Computed values

## graphite(0001), one impact of a neutral 48 eV Ar atom, incident along the normal, aimed at a point 0.1 Å from the middle of the widest gap between the top atoms, on a line that passes 1.32 Å from C at the top and 1.36 Å from C at the top, slab at 0 K, depths below the host's highest atom, negative above it
r2SCAN molecular dynamics results
remark: one trajectory, not a mean
potential energy change ΔV at 229.8 fs along the trajectory: 15.26 eV

## bare Cu(100), recoil ejection of Cu from the surface, kick along the outward normal to the Cu atom, which has 8 Cu-Cu bonds to the surface and is outermost, 1.01 nm² cell at 0 K, one trajectory after a recoil of 5.133 eV
r2SCAN molecular dynamics results
remark: may be off, as the trajectory didn't conserve energy well
potential energy change ΔV at 14.52 fs along the trajectory: 0.52 eV
potential energy change ΔV at 26.84 fs along the trajectory: 1.22 eV
potential energy change ΔV at 43.21 fs along the trajectory: 2.08 eV
potential energy change ΔV at 61.96 fs along the trajectory: 2.90 eV
potential energy change ΔV at 80.26 fs along the trajectory: 3.49 eV
potential energy change ΔV at 106.56 fs along the trajectory: 4.10 eV

## Mo(110), with half a layer of O in threefold hollows (2×1), one impact of a neutral 25 eV Ar atom, incident along the normal, on a line that passes 0.72 Å from O 1.1 Å above the top and 0.97 Å from Mo 0.1 Å below the top, slab at 0 K, depths below the host's highest atom, negative above it
r2SCAN molecular dynamics results
remark: one trajectory, not a mean
potential energy change ΔV at 311.5 fs along the trajectory: 6.99 eV

## MoS2 in the monolayer limit, one impact of a neutral 5 eV H atom, incident along the normal, aimed at a point 0.1 Å from the highest Mo atom, on a line that passes 1.77 Å from S at the top and 1.80 Å from S at the top, slab at 0 K, depths below the host's highest atom, negative above it
r2SCAN molecular dynamics results
remark: one trajectory, not a mean
potential energy change ΔV at 0.3 fs along the trajectory: -0.06 eV
potential energy change ΔV at 2.3 fs along the trajectory: -0.05 eV
potential energy change ΔV at 4.4 fs along the trajectory: 0.13 eV
potential energy change ΔV at 6.4 fs along the trajectory: 0.45 eV
potential energy change ΔV at 8.6 fs along the trajectory: 0.76 eV
potential energy change ΔV at 10.4 fs along the trajectory: 4.93 eV